DFT results

When C8H10N2O3 (Cc) is calculated with r²SCAN+rVV10, the elastic tensor component C44 is 8.6 GPa, the elastic tensor component C55 is 8.2 GPa, the elastic tensor component C66 is 3.4 GPa, the elastic tensor component C15 is 4.0 GPa, the elastic tensor component C25 is 2.4 GPa and the elastic tensor component C35 is 2.2 GPa.